DFT results

r2SCAN gives ZnCsSb (P4/nmm) a net spin moment of 0.00 Bohr magnetons per atom. evGW0 predicts that ZnCdK2P2 (Ibam) has a calculated E_gap of 1.55 eV. an independent-particle absorption spectrum (r2SCAN+rVV10, shifted to HSE06's gap) gives HeAlF3 (Pm-3m) (gap: HSE06, wavelength: 157, thickness: 500) an Abbe's number of 165.7. r2SCAN predicts that WCsO2N (Pbcm) has a mean atomic volume of 21.3 Å^3/atom.